Computed values

Q: What does r²SCAN give for tetragonal RbNa2Cd2F7 (I4/mmm)?
A: The mean Bader charge (Rb) is 0.92 e, the mean Bader charge (Na) is 0.90 e, the mean Bader charge (Cd) is 1.49 e and the mean Bader charge (F) is -0.81 e.

Task: estimate the r²SCAN result for cubic Sr2MgAl (Fm-3m).
Answer: mean Bader charge (Sr) 1.20 e, mean Bader charge (Mg) -0.54 e and mean Bader charge (Al) -1.86 e

Q: What does r²SCAN give for TiP-type ZrAs?
A: The mean Bader charge (Zr) is 1.65 e and the mean Bader charge (As) is -1.65 e.

Task: estimate the r²SCAN result for tetragonal BaRh2Ga2 (I4/mmm).
Answer: mean Bader charge (Ba) 1.29 e, mean Bader charge (Rh) -0.74 e and mean Bader charge (Ga) 0.10 e

Task: estimate the r2SCAN+rVV10 result for Fr2NpS3 (C2/c).
Answer: mean Bader charge (Fr) 0.82 e, mean Bader charge (Np) 1.94 e and mean Bader charge (S) -1.19 e

Q: What does r²SCAN give for orthorhombic Zr3Cu8 (Pnma)?
A: The mean Bader charge (Zr) is 1.50 e and the mean Bader charge (Cu) is -0.56 e.

Q: What does r²SCAN give for tetragonal CsBa2Ni2H11 (I4/mmm)?
A: The mean Bader charge (Cs) is 0.80 e, the mean Bader charge (Ba) is 1.46 e, the mean Bader charge (Ni) is 0.38 e and the mean Bader charge (H) is -0.41 e.

Q: What does r2SCAN+U+rVV10 give for monoclinic Cu2PuCl6 (P2_1/c)?
A: The mean Bader charge (Cu) is 0.67 e, the mean Bader charge (Pu) is 2.19 e and the mean Bader charge (Cl) is -0.59 e.

Task: estimate the r2SCAN+rVV10 result for monoclinic C14H18N4 (Pc).
Answer: mean Bader charge (C) 0.21 e, mean Bader charge (H) 0.06 e and mean Bader charge (N) -1.00 e

Q: What does r2SCAN+U give for hexagonal BaGa3Cr9O19 (P6_3mc)?
A: The mean Bader charge (Ba) is 1.61 e, the mean Bader charge (Ga) is 1.94 e, the mean Bader charge (Cr) is 1.86 e and the mean Bader charge (O) is -1.27 e.

Q: What does r2SCAN+rVV10 give for Pd3AuBi8 (R-3)?
A: The mean Bader charge (Pd) is -0.54 e, the mean Bader charge (Au) is -0.69 e and the mean Bader charge (Bi) is 0.29 e.

Q: What does r²SCAN give for AgAu7In2Sb2 (C2/m)?
A: The mean Bader charge (Ag) is 0.29 e, the mean Bader charge (Au) is -0.37 e, the mean Bader charge (In) is 0.76 e and the mean Bader charge (Sb) is 0.38 e.

Task: estimate the r2SCAN+rVV10 result for monoclinic C5H6N4O (P2_1).
Answer: mean Bader charge (C) 0.70 e, mean Bader charge (H) 0.31 e, mean Bader charge (O) -0.80 e and mean Bader charge (N) -1.14 e

Q: What does r²SCAN give for NbPd6Pt2 (C2/m)?
A: The mean Bader charge (Nb) is 1.67 e, the mean Bader charge (Pd) is -0.12 e and the mean Bader charge (Pt) is -0.48 e.

Task: estimate the r²SCAN result for monoclinic CaMg2Ga2 (C2/m).
Answer: mean Bader charge (Ca) 1.36 e, mean Bader charge (Mg) 0.99 e and mean Bader charge (Ga) -1.67 e

Task: estimate the r2SCAN+rVV10 result for triclinic C22H27CoO6Ti (P1).
Answer: mean Bader charge (Ti) 1.98 e, mean Bader charge (Co) 0.59 e, mean Bader charge (H) 0.06 e, mean Bader charge (C) 0.14 e and mean Bader charge (O) -1.20 e